Computed values

crystal  case  method  remark  result
a-Ga-Zn-O (cation ratio Ga:Zn = 1:2)  hydroxyl's O at interstitial H (charge -1; with two electrons trapped on metals)  LAK on r2SCAN geometries  such values missed their lab check; a learned potential made the glass; some sites may ionize in a larger cell; some sites aren't minima in HSE06; most sites include a lasting rearrangement of the glass; most sites are probably less stable than at charge +1  ¹⁷O C_Q magnitude (mean of 32 sites) 5.83 MHz; smallest absolute ¹⁷O NQCC (C_Q) of 32 oxygen sites 2.68 MHz; upper end of the range of ¹⁷O C_Q magnitudes across 32 sites 7.16 MHz; 1σ spread in the magnitude of C_Q(¹⁷O) across 32 sites 1.26 MHz; mean ¹⁷O abs(C_Q), 3 sites bonded to 2 Ga 6.24 MHz; mean magnitude of the ¹⁷O quadrupolar coupling constant C_Q over the 5 sites coordinated by 1 Ga and 1 Zn 6.39 MHz
non-crystalline In–Ga–Zn oxide with [In]:[Ga]:[Zn] = 10:1:1  O atom (of those within 4 Å) whose 1s level changes most at an O vacancy holding one H (charge +1)  r2SCAN  such values missed their lab check; a learned potential made the glass; some sites aren't minima in HSE06  ¹⁷O C_Q magnitude (mean of 21 sites) 3.42 MHz; smallest absolute ¹⁷O NQCC (C_Q) of 21 oxygen sites 1.37 MHz; upper end of the range of ¹⁷O C_Q magnitudes across 21 sites 5.88 MHz; 1σ spread in the magnitude of C_Q(¹⁷O) across 21 sites 1.61 MHz; mean ¹⁷O abs(C_Q), 7 sites bonded to 3 In 4.97 MHz; mean ¹⁷O abs(C_Q), 4 sites bonded to 4 In 2.24 MHz
a-In-Zn-O (cation ratio In:Zn = 5:1)  O atom (of those within 4 Å) whose 1s level changes most at an O vacancy (charge +2)  LAK on r2SCAN geometries  such values missed their lab check; a learned potential made the glass; some sites aren't minima in HSE06; some sites include a lasting rearrangement of the glass  mean magnitude of the ¹⁷O quadrupolar coupling constant C_Q over the 8 sites coordinated by 3 In and 1 Zn 2.41 MHz; mean ¹⁷O abs(C_Q), 13 sites bonded to 4 In 2.53 MHz
In2O3 (amorphous)  O atom (of those within 4 Å) whose 1s level changes most at an O vacancy (charge 0)  HSE06 on r2SCAN geometries  such values missed their lab check; a learned potential made the glass; most sites may ionize in a larger cell; some sites aren't minima in HSE06; some sites include a lasting rearrangement of the glass  ¹⁷O C_Q magnitude (mean of 21 sites) 3.69 MHz; smallest absolute ¹⁷O NQCC (C_Q) of 21 oxygen sites 1.47 MHz; upper end of the range of ¹⁷O C_Q magnitudes across 21 sites 6.13 MHz; 1σ spread in the magnitude of C_Q(¹⁷O) across 21 sites 1.42 MHz; mean ¹⁷O abs(C_Q), 8 sites bonded to 3 In 5.09 MHz; mean ¹⁷O abs(C_Q), 13 sites bonded to 4 In 2.82 MHz
a-In-Zn-O (cation ratio In:Zn = 1:5)  O atom (of those within 4 Å) whose 1s level changes most at interstitial H (charge -1)  r2SCAN  such values missed their lab check; a learned potential made the glass; some sites aren't minima in HSE06; some sites include a lasting rearrangement of the glass; most sites probably have a lower form  ¹⁷O C_Q magnitude (mean of 24 sites) 2.67 MHz; smallest absolute ¹⁷O NQCC (C_Q) of 24 oxygen sites 1.42 MHz; upper end of the range of ¹⁷O C_Q magnitudes across 24 sites 5.50 MHz; 1σ spread in the magnitude of C_Q(¹⁷O) across 24 sites 0.98 MHz; mean magnitude of the ¹⁷O quadrupolar coupling constant C_Q over the 3 sites coordinated by 1 In and 2 Zn 2.87 MHz; mean magnitude of the ¹⁷O quadrupolar coupling constant C_Q over the 8 sites coordinated by 1 In and 3 Zn 2.60 MHz
non-crystalline In–Ga–Zn oxide with [In]:[Ga]:[Zn] = 3:2:1  hydroxyl's O at an O vacancy holding two H (charge +2)  r2SCAN  such values missed their lab check; a learned potential made the glass  ¹⁷O C_Q magnitude (mean of 8 sites) 5.45 MHz; smallest absolute ¹⁷O NQCC (C_Q) of 8 oxygen sites 3.35 MHz; upper end of the range of ¹⁷O C_Q magnitudes across 8 sites 7.61 MHz; 1σ spread in the magnitude of C_Q(¹⁷O) across 8 sites 1.35 MHz; mean magnitude of the ¹⁷O quadrupolar coupling constant C_Q over the 3 sites coordinated by 2 In and 1 Ga 4.97 MHz; mean magnitude of the ¹⁷O quadrupolar coupling constant C_Q over the 4 sites coordinated by 1 In and 1 Ga 6.34 MHz
amorphous In-Ga oxide (In:Ga = 2:1)  O atom (of those within 4 Å) whose 1s level changes most at an O vacancy holding one H (charge -1; with two electrons trapped on metals)  HSE06 on r2SCAN geometries  such values missed their lab check; a learned potential made the glass; most sites may ionize in a larger cell; some sites aren't minima in HSE06; some sites include a lasting rearrangement of the glass; most sites are probably less stable than at charge +1  mean magnitude of the ¹⁷O quadrupolar coupling constant C_Q over the 5 sites coordinated by 3 In and 1 Ga 2.79 MHz; mean magnitude of the ¹⁷O quadrupolar coupling constant C_Q over the 5 sites coordinated by 1 In and 2 Ga 5.34 MHz
amorphous InGaZnO4 (cooled at 3 K/ps)  O atom (of those within 4 Å) whose 1s level changes most at an O vacancy (charge 0)  r2SCAN  such values missed their lab check; a learned potential made the glass; some sites may ionize in a larger cell; some sites include a lasting rearrangement of the glass  ¹⁷O C_Q magnitude (mean of 31 sites) 3.93 MHz; smallest absolute ¹⁷O NQCC (C_Q) of 31 oxygen sites 1.46 MHz; upper end of the range of ¹⁷O C_Q magnitudes across 31 sites 5.67 MHz; 1σ spread in the magnitude of C_Q(¹⁷O) across 31 sites 1.18 MHz; mean magnitude of the ¹⁷O quadrupolar coupling constant C_Q over the 5 sites coordinated by 1 In and 2 Ga 5.13 MHz
non-crystalline In–Ga–Zn oxide with [In]:[Ga]:[Zn] = 1:1:2  O atom (of those within 4 Å) whose 1s level changes most at an O vacancy (charge 0)  LAK on r2SCAN geometries  such values missed their lab check; a learned potential made the glass; some sites may ionize in a larger cell; some sites aren't minima in HSE06; some sites include a lasting rearrangement of the glass  ¹⁷O C_Q magnitude (mean of 32 sites) 2.98 MHz; smallest absolute ¹⁷O NQCC (C_Q) of 32 oxygen sites 0.88 MHz; upper end of the range of ¹⁷O C_Q magnitudes across 32 sites 5.21 MHz; 1σ spread in the magnitude of C_Q(¹⁷O) across 32 sites 1.19 MHz; mean magnitude of the ¹⁷O quadrupolar coupling constant C_Q over the 4 sites coordinated by 2 Ga and 1 Zn 4.65 MHz; mean magnitude of the ¹⁷O quadrupolar coupling constant C_Q over the 3 sites coordinated by 1 Ga and 3 Zn 2.22 MHz
a-In-Ga-O (cation ratio In:Ga = 3:1)  O atom (of those within 4 Å) whose 1s level changes most at an O vacancy (charge +2)  r2SCAN  such values missed their lab check; a learned potential made the glass; some sites aren't minima in HSE06; some sites include a lasting rearrangement of the glass  mean ¹⁷O abs(C_Q), 6 sites bonded to 3 In 4.83 MHz; mean magnitude of the ¹⁷O quadrupolar coupling constant C_Q over the 6 sites coordinated by 3 In and 1 Ga 2.56 MHz; mean ¹⁷O abs(C_Q), 8 sites bonded to 4 In 2.72 MHz
non-crystalline In–Ga–Zn oxide with [In]:[Ga]:[Zn] = 2:1:3  hydroxyl's O at interstitial H (charge +1)  r2SCAN  such values missed their lab check; a learned potential made the glass; some sites include a lasting rearrangement of the glass  ¹⁷O C_Q magnitude (mean of 29 sites) 5.12 MHz; smallest absolute ¹⁷O NQCC (C_Q) of 29 oxygen sites 2.87 MHz; upper end of the range of ¹⁷O C_Q magnitudes across 29 sites 6.83 MHz; 1σ spread in the magnitude of C_Q(¹⁷O) across 29 sites 0.98 MHz; mean magnitude of the ¹⁷O quadrupolar coupling constant C_Q over the 8 sites coordinated by 2 In and 1 Zn 5.08 MHz; mean ¹⁷O abs(C_Q), 3 sites bonded to 3 In 5.51 MHz
non-crystalline In–Ga–Zn oxide with [In]:[Ga]:[Zn] = 1:2:1  hydroxyl's O at interstitial H (charge -1; with two electrons trapped on metals)  LAK on r2SCAN geometries  such values missed their lab check; a learned potential made the glass; some sites may ionize in a larger cell; most sites include a lasting rearrangement of the glass; most sites are probably less stable than at charge +1  mean magnitude of the ¹⁷O quadrupolar coupling constant C_Q over the 5 sites coordinated by 2 In and 1 Ga 5.54 MHz